Calculations on V_C close to the interface between nitrided SiO2 and the polar faces of 4H-SiC (3.2 Å into the 4H-SiC from interface 2, the C face, (000-1), of 4H-SiC against nitrided SiO2, at a site bonded to 4 Si) with TASK (remark: one site in one model; includes a wider rearrangement of the stack; the carrier is trapped on other atoms nearby; involves a charge that breaks a bond of the interface's own; the same calculation in HSE06 missed its lab check) yield a thermodynamic charge-state transition energy (+1/0) measured from the valence band top of 4H-SiC of 0.86 eV and a thermodynamic charge-state transition energy (0/-1) measured from the valence band top of 4H-SiC of 2.29 eV.